Computed values

interstitial O defect in the near-interface region of a SiO2/4H-SiC(11-20) stack, 0.6 Å into the amorphous SiO2 from interface 1, bonded to 2 Si at charge +2, bonded to 2 Si at charge -2 | HSE06 (remark: one site in one model; a metastable level; its rebonding leaves an atom further out short of a bond; not converged with the cell's size; its depth differs with its charge; this method missed its lab check) | thermodynamic transition level ε(-1/-2) relative to the 4H-SiC valence band maximum 2.06 eV | EC − E(-1/-2) for 4H-SiC 1.08 eV | (-1/-2) charge transition level above the VBM of amorphous SiO2 4.45 eV | CTL (-1/-2) depth below the a-SiO2 CBM 3.02 eV
interstitial O defect in the near-interface region of an Al2O3/4H-SiC(0001) stack, 0.4 Å into the amorphous Al2O3 from interface 2, the C face, (000-1), of 4H-SiC against Al2O3, bonded to 3 Si at charge +2, bonded to 2 Al + 1 C at charge -2 | r2SCAN (remark: one site in one model; a metastable level in HSE06; includes a wider rearrangement of the stack; the defect moves or rebonds away from this site; its depth differs with its charge; the same calculation in HSE06 missed its lab check) | thermodynamic transition level ε(+2/+1) relative to the 4H-SiC valence band maximum 1.60 eV | thermodynamic transition level ε(+1/0) relative to the 4H-SiC valence band maximum 1.02 eV